First-principles data

When Mg at the Σ7 (321)[-111] symmetric tilt grain boundary in bcc Mo (substituting for Mo 2.3 Å from the boundary plane, one solute atom per 0.93 nm²) is calculated with r²SCAN (remark: this method missed its lab check), the segregation energy relative to a substitutional site in bulk Mo (negative = favorable segregation) is -0.13 eV.